CMo2P3Ru2 (P3m1, trigonal), biaxially strained by +0.75% in the (0001) plane | PBE | DOS within ~0.2 eV of EF 0.649 states/eV per atom | strain energy 1.465 meV per atom | mean in-plane stress (negative in compression) 2.501 GPa